{"compound": "Mg3Rh3In", "space_group": "R-3m", "system": "neutral In interstitial, periodic cell with 28 atoms", "method": "r²SCAN", "near-Fermi-level density of states (DOS, window half-width ≈ 0.4 eV) [states/eV per atom]": 0.257}
{"compound": "ZrTiAs2", "space_group": "P63mc", "system": "substitutional Mn impurity at the Ti site, site fraction 1/8", "method": "HISS", "near-Fermi-level density of states (DOS, window half-width ≈ 0.4 eV) [states/eV per atom]": 0.269, "spin polarization near the Fermi level [%]": 0.68, "total spin magnetic moment of the cell [μB]": 5.683, "maximum local spin moment [μB]": 4.406}
{"compound": "RhPdBi4", "space_group": "P4/mmm", "system": "(101)-oriented surface, film thickness 15.4 Å", "method": "HSE12s", "near-Fermi-level density of states (DOS, window half-width ≈ 0.2 eV) [states/eV per atom]": 0.486}
{"compound": "RbC", "space_group": "Pnma", "system": "(010)-oriented surface, film thickness 9.4 Å", "method": "AM05", "E_vac − E_VBM [eV]": 2.44}
{"compound": "Hf2WTiC4", "space_group": "R3m", "method": "PBEsol", "minimum optical phonon frequency ω_min at the Γ point (imaginary modes negative) [cm⁻¹]": 83.71}
{"compound": "Ti2Pd9Al", "space_group": "P4/mmm", "system": "substitutional Zn impurity at the Al site, site fraction 1/4", "method": "r²SCAN", "substitutional energy [eV]": 1.05}
{"compound": "Ca3IrNi6B2", "space_group": "C2/m", "system": "substitutional Ga impurity at the B site, site fraction 1/6", "method": "r2SCAN+rVV10", "near-Fermi-level density of states (DOS, window half-width ≈ 0.4 eV) [states/eV per atom]": 0.548}
{"compound": "Cd4S3Se", "space_group": "R3m", "system": "substitutional Hg impurity at the Cd site (site 1 of 8), site fraction 1/24", "method": "LDA", "remark": "doubtful: it includes the strain energy of another functional's geometry", "substitutional energy [eV]": 0.80}
{"compound": "AuBO2", "space_group": "C2/c", "method": "HSE06+D3", "atomic volume [Å³/atom]": 13.4}
{"compound": "Ca2Pd3Au", "space_group": "R-3m", "system": "neutral interstitial H, periodic cell with 24 atoms", "method": "r²SCAN", "maximum host-atom displacement Δr_max [Å]": 0.086}
{"compound": "At2Br", "space_group": "C2", "method": "HSE06+D3(BJ)", "remark": "doubtful: it includes the strain energy of another functional's geometry", "formation energy from the elements [eV/atom]": -0.45}
{"compound": "RbKBa4Bi2O10", "space_group": "C2/m", "method": "PBEsol", "remark": "doubtful", "directionally averaged hole effective mass (harmonic mean) [m_e]": 1.812}
{"compound": "Hf2STe3", "space_group": "C2/m", "method": "rev-vdW-DF2", "near-Fermi-level density of states (DOS, window half-width ≈ 0.4 eV) [states/eV per atom]": 0.230}
{"compound": "Ni2Cu7", "space_group": "P-31m", "system": "neutral Cu vacancy (next to 10 Cu and 2 Ni), 27-atom cell, Ni-rich", "method": "PBEsol", "formation energy [eV]": 1.35}
{"compound": "ScNi4As2", "space_group": "P42/mnm", "method": "r2SCAN+rVV10", "near-Fermi-level density of states (DOS, window half-width ≈ 0.4 eV) [states/eV per atom]": 0.698}
{"compound": "Ca6Sb5P", "space_group": "P31m", "method": "PBEsol", "atomic volume [Å³/atom]": 30.1}
{"compound": "MgHfSn2", "space_group": "R-3m", "method": "HSE06", "near-Fermi-level density of states (DOS, window half-width ≈ 0.2 eV) [states/eV per atom]": 0.323, "average Fermi velocity [10⁵ m/s]": 9.351}
{"compound": "Sr2Pt2Al3", "space_group": "C2/m", "system": "(100)-oriented surface, film thickness 4.9 Å", "method": "HSE06", "remark": "doubtful: it includes the strain energy of another functional's geometry", "E_surf [J/m2]": 0.92}
{"compound": "BaAuSbSe3", "space_group": "P21/m", "system": "(010)-oriented surface, film thickness 4.1 Å", "method": "r²SCAN", "theoretical band gap Eg [eV]": 0.63}
{"compound": "Pd9Al2Bi", "space_group": "P4/mmm", "system": "Cd substituting for Bi, 1 in 4", "method": "PBEsol", "near-Fermi-level density of states (DOS, window half-width ≈ 0.4 eV) [states/eV per atom]": 0.615}
{"compound": "D019 WIr3", "system": "neutral vacant Ir site, periodic cell with 24 atoms", "method": "PBEsol", "near-Fermi-level density of states (DOS, window half-width ≈ 0.4 eV) [states/eV per atom]": 0.559}
{"compound": "La2Ir3CoSi4", "space_group": "P-4m2", "system": "neutral Si vacancy (next to 2 Co, 2 Ir and 1 Si), 30-atom cell", "method": "PBEsol", "near-Fermi-level density of states (DOS, window half-width ≈ 0.4 eV) [states/eV per atom]": 0.518}
{"compound": "Sr2PdAuZn2", "space_group": "Pmc21", "method": "HSE06", "formation energy from the elements [eV/atom]": -0.58}
{"compound": "Fe8Co", "space_group": "I4/mmm", "method": "MEAM (force field)", "minimum optical phonon frequency ω_min at the Γ point (imaginary modes negative) [cm⁻¹]": 91.49}